DFT results

At the r2SCAN+rVV10 level, a C atom (in C9H17HfN2; bonded to H, 2 C and Hf; one of 5 alike) of the adsorbed product of the step HfCp(NMe2)3 → Hf(C5H5)(NMe2)2* + NMe2* on bare TiN (100) substrate (surface coverage 0.86 nm⁻²) (remark: the program warned about the relaxation's electronic state; the product may have lower forms) shows a C–H bond length of 1.08 Å, a minimum bond distance r_min(C–C) of 1.41 Å, a maximum bond distance r_max(C–C) of 1.43 Å, a C–Hf bond length of 2.48 Å and a height z (z = 0 at the top heavy atom of the adsorbate-free surface) of 2.9 Å.

At the rev-vdW-DF2//r2SCAN+rVV10 level, the reaction N-H* + MoCl5 → N-MoCl4* + HCl at a full inhibitor layer of HCOOH (bound by HCOOH + NH2* → CHO2* + NH3; 4.3 per nm²) on amorphous Si3N4 with surface densities of 4.3 NH2 and 4.3 NH per nm² (simulation cell cross-section 1.16 nm²) (remark: not checked against measurements; its edge-sharing tetrahedra may be unusually reactive; one patch of a glass that a learned potential made; the slab has a lower form) shows a transition-state energy relative to the separated reactants of 0.26 eV, a surface reaction barrier starting from the adsorbed state of 1.18 eV, a change in transition-state energy due to the inhibitor (inhibited − uninhibited, most favorable site on each) of 1.10 eV, a reaction energy with the products still adsorbed, referenced to the separated reactants of -0.86 eV and a reaction energy to the fully separated products, referenced to the separated reactants of -0.54 eV.

According to rev-vdW-DF2, SiH3OC(CH3)(CHC(CH3)(O))/Ir(211) (remark: a lower, chelated state may have been missed; some starts fell apart, so it may be short-lived) has a nearest-neighbour C_ads–Ir_surf distance of 2.10 Å, a nearest-neighbour O_ads–Ir_surf distance of 2.08 Å, a r_max(C–C), adsorbate-internal bonds of 1.51 Å, a maximum C–O bond distance in the adsorbate of 1.46 Å, a d_O–Si of the adsorbed species of 1.71 Å and a maximum Si–H bond distance in the adsorbate of 1.49 Å.

According to rev-vdW-DF2, the reaction SiCl* + H* → HCl* + Si* on Si-terminated hexagonal MoSi2(10-11) (remark: this method missed its lab check) has a reaction barrier referenced to the separately adsorbed reactants of 1.74 eV.